Computed values

freestanding (001)-oriented HfO2 thin film 12 cation layers thick, cut from the ferroelectric orthorhombic Pca2_1 phase, polar axis c, 1×2 cell, with 1 × (O²⁻ added on the positive face and O²⁻ taken off on the negative face) per 52 Å² cell | r²SCAN+rVV10 (remark: not checked against measurements) | surface energy per unit area (mean of both faces): 2.35 J m⁻² | energy above the bulk monoclinic (P21/c) polymorph: 365.4 meV per cation | E(parent bulk) − E(monoclinic P21/c bulk): 44.8 meV per cation | vacuum level step across the film (positive-polarization side minus negative-polarization side): 0.02 eV
free-standing (-111) slab of monoclinic (P21/c) ZrO2 with 5 cation layers, with 1 HCl taken up on each face per 44 Å² cell | PBEsol on r²SCAN+rVV10 geometries (remark: not checked against measurements) | surface energy per unit area (mean of both faces, relative to the crystal and free HCl at 0 K): 0.42 J m⁻² | ΔE vs. bulk m-phase (P21/c) and free HCl at 0 K: 117.1 meV per cation | average adsorption energy E_ads per HCl molecule, referenced to the clean slab (negative if favourable): -1.826 eV
free-standing (112) slab of tetragonal (P42/nmc) Hf0.5Zr0.5O2 with 8 cation layers, indexed on a 3.6 × 3.6 × 5.2 Å cell, Hf and Zr in alternate planes, at +3% biaxial strain, bare | r²SCAN+rVV10 (remark: not checked against measurements; it may have no barrier to the lower form; only metastable) | surface energy per unit area (mean of both faces, relative to the equally strained crystal): 1.90 J m⁻² | energy above the unstrained bulk P21/c phase: 717.5 meV per cation | energy relative to the most stable structure found for this film: 57 meV per cation | vacuum-level difference ΔE_vac between the two sides (absolute value): 0.00 eV